Computed values

formula, symmetry, system, theory, lowest optical phonon at the zone centre (negative if imaginary) [cm⁻¹]
SnPtS2Se2, C2/m, "+1.6% uniaxial strain along [001], other dimensions held", rVV10, 78.55
ZnAg₂SiO₄, Pc, uniaxial strain ∥ [001]: -0.5%, r²SCAN, 39.44
LaPd2Al, R-3m, -, GGA-PBEsol, 92.76
Ga₂Sc₆N, Fm3̄m, -, PET-OMat-S (machine-learned potential), 77.09
CrMo₂VO₆, R3, P = 8 GPa, r²SCAN, 180.8
ordered InAs₀.₈Sb₀.₂, I4̄m2, "uniaxial [001] strain of +2.4%, laterally clamped", PET-OMAD-S+D3(BJ) (machine-learned potential), 36.59
BiSr₂SbO₆, R3̄, -, HSE, 72.28
La₂AsTe, R3̄m, -, DFT-LDA, 104.6